Calculated properties

Fe11Si5 [Pm-3m, no. 221] was studied in DFT-r2SCAN, where its compression modulus equals 230 GPa.
Within DFT-r2SCAN, thiospinel nickel cobalt sulphide is found to have a compression modulus of 135 GPa.